First-principles data

r²SCAN predicts that LiZr2N3 (C2/m, #12) has an E_form of -1.66 eV atom⁻¹. r²SCAN gives BaAlO(BO3) (P3, #143) an E_form of -3.05 eV atom⁻¹. r²SCAN gives Ir3PdP (P4/nmm, #129) an E_form of -0.25 eV atom⁻¹. r²SCAN predicts that CsRbO (F-43m, #216) has an E_form of -1.06 eV atom⁻¹.